Compound & Space group & Method & Remark & Formation energy [eV per atom] \\
\hline
Mn5Fe4Rh & P4/mmm & PBEsol & - & 0.07 \\
GdPtPO & P4/nmm & HSE06 & doubtful: it includes the strain energy of another functional's geometry & -1.95 \\
MoRh2 & I4/mmm & PBEsol & - & -0.16 \\
Ni7Si & Fm-3m & LDA & doubtful: it includes the strain energy of another functional's geometry & -0.24 \\
Ga2AsTe & P6_3/mmc & PBEsol & - & -0.14 \\
Sr2PtAuAl12 & I4/mmm & HSE06 & - & -0.45 \\
GaCuS2 & R-3m & PBEsol & - & -0.41 \\
CO2 & Cmce & BEEF-vdW & - & -1.42 \\